DFT results

CsSe2 [C2/c] / r²SCAN+rVV10 / plasma energy 1.36 eV / v_F,rms 5.88 ×10⁵ m/s / electrical resistivity times electron MFP 167 ×10⁻¹⁶ Ω m² / min. plasma freq. 0.41 eV / largest intraband plasma frequency 2.22 eV / resistivity–mean free path product along the best axis 66.4 ×10⁻¹⁶ Ω m²
MnIO2 [R-3m] / r²SCAN+U / largest magnetic moment from the spin density integrated over an atomic sphere 4.13 μB
LaCo3Ge2 [P63/mmc] / r2SCAN / volume 16.6 Å³ per atom
MgZnHfO4 [Imma] / r2SCAN / Zn quadrupolar coupling constant C_Q (absolute value) 8.01 MHz / highest nuclear quadrupole resonance frequency of zinc 2.19 MHz / V_zz at the Hf nucleus -16.7 ×10²¹ V/m² / Hf-site field-gradient asymmetry parameter 0.89 / Hf quadrupolar coupling constant C_Q (absolute value) 1357 MHz / highest nuclear quadrupole resonance frequency of hafnium 266 MHz
La6Ru2Ir [C2/m], 193Ir Mössbauer spectrum / r2SCAN / Ir Mössbauer isomer shift with respect to iridium metal 2.81 mm/s
LiRaCuF6 [P312] / r²SCAN shifted to the HSE06 gap / ordinary refractive index at 589 nm 1.58 / refractive index along the c axis at 589 nm 1.59
Ca6Si2Bi [Immm] / r2SCAN / Fermi-level DOS projected onto Ca 3d orbitals (per eV per Ca atom) 0.33 / Fermi-level DOS projected onto Si 3p orbitals (per eV per Si atom) 0.23 / Fermi-level DOS projected onto Bi 6s orbitals (per eV per Bi atom) 0.001 / Fermi-level DOS projected onto Bi 6p orbitals (per eV per Bi atom) 0.029
SrZrTiIr2 [I-4m2] / r2SCAN / Fermi-level DOS projected onto Sr 4d orbitals (per eV per Sr atom) 0.55 / Fermi-level DOS projected onto Zr 4d orbitals (per eV per Zr atom) 0.97 / Fermi-level DOS projected onto Ti 3d orbitals (per eV per Ti atom) 1.48 / Fermi-level DOS projected onto Ir 5d orbitals (per eV per Ir atom) 0.21
FeGeOS [Pca21] / r2SCAN / energy offset ΔE to the next same-spin valence band 0.00 eV
FeGeMoO6 [P42nm] / r²SCAN+U / magnetization M 0.00 Bohr magnetons per atom
Rb3UTe4 [P2/c] / r²SCAN+rVV10 shifted to the HSE06 gap / long-wavelength index of refraction 2.51 / optical dielectric constant 6.30 / n(589 nm) 2.60 / long-wavelength birefringence 0.253 / birefringence at a wavelength of 589 nm 0.325 / photon energy at which the direct absorption coefficient reaches 1 μm⁻¹ 1.41 eV
MgCm2VO6 [C2/m] / HSE06 / theoretical E_g 2.66 eV
LaScTaIr2 [I-4m2] / r2SCAN / ⟨q_Bader⟩(La) 1.50 e / ⟨q_Bader⟩(Sc) 1.49 e / ⟨q_Bader⟩(Ta) 1.01 e / ⟨q_Bader⟩(Ir) -2.00 e
SmVO4 [I41/amd] / r²SCAN shifted to the HSE06 gap / ordinary refractive index at 589 nm 2.00 / refractive index along the c axis at 589 nm 2.18
KBiSnI6 [P312] / r²SCAN+rVV10 / m_h (∥ ab) 3.9 m0 / hole effective mass along c 1.4 m0
Li2SnF6 [P42/mnm] / r2SCAN / elastic constant C11 85.0 GPa / elastic constant C12 50.2 GPa / elastic constant C13 29.9 GPa / elastic constant C33 104 GPa / elastic constant C44 29.7 GPa / elastic constant C66 49.9 GPa